According to r2SCAN+rVV10, AgTe3 (No. 139) has a permittivity at 633 nm (ε1) of -10 and a permittivity at 633 nm (ε2) of 25.
At the r2SCAN level, PtYZn (No. 63) shows a permittivity at 633 nm (ε1) of -5.9 and a permittivity at 633 nm (ε2) of 14.
At the r2SCAN level, As3La2MgRh4 (No. 115) shows a permittivity at 633 nm (ε1) of 6.6 and a permittivity at 633 nm (ε2) of 16.
According to r2SCAN, La4RhPt2 (C2/m) has a permittivity at 633 nm (ε1) of 0.61 and a permittivity at 633 nm (ε2) of 15.
At the r2SCAN+rVV10 level, LaInSb2 (P4/mmm) shows a permittivity at 633 nm (ε1) of -9.5 and a permittivity at 633 nm (ε2) of 11.
According to r2SCAN, TlCu2Te2 (I4/mmm) has a permittivity at 633 nm (ε1) of 11 and a permittivity at 633 nm (ε2) of 2.4.
At the r2SCAN level, Ag2Ga9La3 (No. 71) shows a permittivity at 633 nm (ε1) of -0.37 and a permittivity at 633 nm (ε2) of 28.
At the r2SCAN level, Sc2RhGe (P21/m) shows a permittivity at 633 nm (ε1) of 1.4 and a permittivity at 633 nm (ε2) of 18.
According to r2SCAN, Er2Ga10Os3 (No. 127) has a permittivity at 633 nm (ε1) of 14 and a permittivity at 633 nm (ε2) of 16.
At the r2SCAN level, NNb2O5Sr2 (No. 123) shows a permittivity at 633 nm (ε1) of 2.3 and a permittivity at 633 nm (ε2) of 0.31.
According to r2SCAN, Ba2Mg2Ga (C2/c) has a permittivity at 633 nm (ε1) of -3.0 and a permittivity at 633 nm (ε2) of 17.
At the r2SCAN level, CaPd12Sn3 (No. 123) shows a permittivity at 633 nm (ε1) of -7.0 and a permittivity at 633 nm (ε2) of 29.